Calculated properties

GaAl4As3Sb2 (space group R3m), (11-20) surface, 8.4 Å film | DFT-PBE | electron affinity χ: 4.1 eV
hexagonal Ba$_{3}$SrH$_{6}$N$_{2}$Se$_{12}$ (space group P$\bar{6}$, no. 174), substitutional P impurity at the Se site (2-fold site), 1-in-12 replacement | DFT-PBE | total spin magnetic moment of the cell: 1 μB | largest local spin magnetic moment μ$_{spin}$: 0.145 μB